First-principles data

Q: What does r²SCAN give for NbRhGe (Pnma, No. 62)?
A: The shear modulus of elasticity is 99 GPa and the Young modulus is 258 GPa.

Q: What does r2SCAN+rVV10 give for HoCCl₆ (C2/m, No. 12) (remark: 4f moments left out)?
A: The magnetization M is 0.00 μB per atom.